DFT results

compound & symmetry & theory & remark & result \\
\hline
LiBa3RuMoO9 & P-3m1 & r2SCAN+U+rVV10 & - & maximum on-site magnetic moment 1.36 Bohr magnetons; saturation magnetisation μ_0M_s 0.00 T; energy by which FM order is favored over the best competing order -48 meV per magnetic atom \\
BiFeInTe4 & P3m1 & r2SCAN+rVV10 & - & maximum on-site magnetic moment 3.38 Bohr magnetons; saturation magnetisation μ_0M_s 0.00 T; energy by which FM order is favored over the best competing order -31 meV per magnetic atom \\
La2CuMnPO2Te & P4/nmm & r²SCAN & - & maximum on-site magnetic moment 3.77 Bohr magnetons; saturation magnetisation μ_0M_s 0.00 T; energy by which FM order is favored over the best competing order -530 meV per magnetic atom \\
V2FeCo & Fm-3m & r2SCAN+rVV10 & - & maximum on-site magnetic moment 1.67 Bohr magnetons; saturation magnetisation μ_0M_s 0.69 T; absolute spin polarisation at the Fermi level 73 %; energy by which FM order is favored over the best competing order 20 meV per magnetic atom \\
Ni2Al2O5 & Pmma & r2SCAN+U & - & maximum on-site magnetic moment 1.67 Bohr magnetons; saturation magnetisation μ_0M_s 0.00 T; energy by which FM order is favored over the best competing order -84 meV per magnetic atom \\
MgCoRh2 & Fm-3m & r²SCAN & - & maximum on-site magnetic moment 2.44 Bohr magnetons; saturation magnetisation μ_0M_s 0.81 T; absolute spin polarisation at the Fermi level 81 %; energy by which FM order is favored over the best competing order 178 meV per magnetic atom \\
Cr2Te2O9 & C2/c & r2SCAN+rVV10 & - & maximum on-site magnetic moment 2.19 Bohr magnetons; saturation magnetisation μ_0M_s 0.00 T; absolute spin polarisation at the Fermi level 0.00 %; energy by which FM order is favored over the best competing order -7.6 meV per magnetic atom \\
TaNb2Se5 & C2/m & r2SCAN+rVV10 & - & maximum on-site magnetic moment 0.73 Bohr magnetons; saturation magnetisation μ_0M_s 0.00 T; absolute spin polarisation at the Fermi level 0.00 %; energy by which FM order is favored over the best competing order -32 meV per magnetic atom \\
MoMnIr6 & P-6m2 & r2SCAN+rVV10 & - & maximum on-site magnetic moment 3.48 Bohr magnetons; saturation magnetisation μ_0M_s 0.00 T; absolute spin polarisation at the Fermi level 0.00 %; energy by which FM order is favored over the best competing order -103 meV per magnetic atom \\
RbAgFeF6 & I-4m2 & HSE & - & maximum on-site magnetic moment 4.02 Bohr magnetons; saturation magnetisation μ_0M_s 0.00 T; energy by which FM order is favored over the best competing order -2 meV per magnetic atom \\
Ti2NbO5 & P1 & r2SCAN+U & the magnetic order is undecided & maximum on-site magnetic moment 0.70 Bohr magnetons; saturation magnetisation μ_0M_s 0.13 T; absolute spin polarisation at the Fermi level 75 %; energy by which FM order is favored over the best competing order 0.0 meV per magnetic atom \\
GdNiO2 & C2/m & HSE & - & maximum on-site magnetic moment 6.88 Bohr magnetons; saturation magnetisation μ_0M_s 0.00 T; energy by which FM order is favored over the best competing order -6 meV per magnetic atom \\
CaGeO4 & P-1 & r²SCAN & - & maximum on-site magnetic moment 0.60 Bohr magnetons; saturation magnetisation μ_0M_s 0.02 T; energy by which FM order is favored over the best competing order -3 meV per magnetic atom \\
LuCu3O4 & Pm-3n & r2SCAN+U & the magnetic order is undecided & maximum on-site magnetic moment 0.43 Bohr magnetons; saturation magnetisation μ_0M_s 0.27 T; absolute spin polarisation at the Fermi level 100 %; energy by which FM order is favored over the best competing order 0.5 meV per magnetic atom \\
Mn11Si9N20 & I-4 & r²SCAN & - & maximum on-site magnetic moment 3.78 Bohr magnetons; saturation magnetisation μ_0M_s 0.08 T; absolute spin polarisation at the Fermi level 100 %; energy by which FM order is favored over the best competing order -347 meV per magnetic atom \\
CaTh2Sc & P21/m & r²SCAN & - & maximum on-site magnetic moment 0.27 Bohr magnetons; saturation magnetisation μ_0M_s 0.02 T; absolute spin polarisation at the Fermi level 6 % \\
Eu2Co4GeP3 & P4mm & r²SCAN & the magnetic order is undecided & maximum on-site magnetic moment 6.69 Bohr magnetons; saturation magnetisation μ_0M_s 0.23 T; absolute spin polarisation at the Fermi level 26 %; energy by which FM order is favored over the best competing order -3 meV per magnetic atom \\
Y2Fe2C2H & Pmmm & r²SCAN & - & maximum on-site magnetic moment 1.98 Bohr magnetons; saturation magnetisation μ_0M_s 0.00 T; absolute spin polarisation at the Fermi level 0.00 %; energy by which FM order is favored over the best competing order -170.6 meV per magnetic atom \\
Nb2VCrAs4 & P2/m & r²SCAN & the magnetic order is undecided & maximum on-site magnetic moment 2.94 Bohr magnetons; saturation magnetisation μ_0M_s 0.09 T; absolute spin polarisation at the Fermi level 0.00 %; energy by which FM order is favored over the best competing order -50 meV per magnetic atom \\
FeCoSi & C2/m & r²SCAN & the magnetic order is undecided & maximum on-site magnetic moment 2.91 Bohr magnetons; saturation magnetisation μ_0M_s 0.00 T; absolute spin polarisation at the Fermi level 0.00 % \\
Ni2Pd3Ag & P4/mmm & r²SCAN & the magnetic order is undecided & maximum on-site magnetic moment 1.02 Bohr magnetons; saturation magnetisation μ_0M_s 0.00 T; absolute spin polarisation at the Fermi level 0.00 %; energy by which FM order is favored over the best competing order 0.0 meV per magnetic atom \\
CoGeS4 & P1 & r2SCAN+rVV10 & the magnetic order is undecided & maximum on-site magnetic moment 2.02 Bohr magnetons; saturation magnetisation μ_0M_s 0.06 T; absolute spin polarisation at the Fermi level 100 %; energy by which FM order is favored over the best competing order -1 meV per magnetic atom \\
ZrFe5Ge & Cmcm & r²SCAN & - & maximum on-site magnetic moment 2.91 Bohr magnetons; saturation magnetisation μ_0M_s 1.09 T; absolute spin polarisation at the Fermi level 18 %; energy by which FM order is favored over the best competing order -12 meV per magnetic atom \\
FeHfZrS5 & P2/c & r2SCAN+rVV10 & - & maximum on-site magnetic moment 3.07 Bohr magnetons; saturation magnetisation μ_0M_s 0.00 T; absolute spin polarisation at the Fermi level 0.00 %; energy by which FM order is favored over the best competing order -168 meV per magnetic atom \\
Fe2Au5As3 & P1 & r2SCAN+rVV10 & - & maximum on-site magnetic moment 2.97 Bohr magnetons; saturation magnetisation μ_0M_s 0.01 T; absolute spin polarisation at the Fermi level 2 %; energy by which FM order is favored over the best competing order -10 meV per magnetic atom \\
Ca5CAs2 & P-1 & r2SCAN+rVV10 & - & maximum on-site magnetic moment 0.10 Bohr magnetons; saturation magnetisation μ_0M_s 0.00 T \\
Ra4AcThMo2O12 & Cc & HSE & the magnetic order is undecided & maximum on-site magnetic moment 0.58 Bohr magnetons; saturation magnetisation μ_0M_s 0.00 T; energy by which FM order is favored over the best competing order 0.0 meV per magnetic atom \\
BiOsO4 & Cmcm & HSE & - & maximum on-site magnetic moment 1.09 Bohr magnetons; saturation magnetisation μ_0M_s 0.00 T \\
Mn2BiSb & P-6m2 & r²SCAN & - & maximum on-site magnetic moment 4.02 Bohr magnetons; saturation magnetisation μ_0M_s 0.98 T; absolute spin polarisation at the Fermi level 9 %; energy by which FM order is favored over the best competing order 94 meV per magnetic atom \\
AgNiFeSnO5 & Cmc21 & r2SCAN+U & - & maximum on-site magnetic moment 3.81 Bohr magnetons; saturation magnetisation μ_0M_s 0.00 T; energy by which FM order is favored over the best competing order -58 meV per magnetic atom \\
Ti4Mn6GeSi & P-3m1 & r²SCAN & the magnetic order is undecided & maximum on-site magnetic moment 2.49 Bohr magnetons; saturation magnetisation μ_0M_s 0.16 T; absolute spin polarisation at the Fermi level 22 % \\
Mn2Ni & Pnma & r²SCAN & - & maximum on-site magnetic moment 3.70 Bohr magnetons; saturation magnetisation μ_0M_s 0.00 T; absolute spin polarisation at the Fermi level 0.00 %; energy by which FM order is favored over the best competing order -59 meV per magnetic atom \\